Simulation summary

At the r2SCAN with HSE06 band edges level, a tin substitutional on antimony in half-Heusler RuSbTa (growth conditions giving the lowest defect formation energy) shows a formation energy ΔEf with the Fermi level at the center of the bandgap of 0.17 eV. At the r2SCAN+rVV10 level, the (100) surface of Cu2HgSnTe2Se2 (C2) (ending in half a plane of Cu over TeSe) shows an outward displacement of the outermost Cu atoms relative to the slab centre of -1.25 angstrom.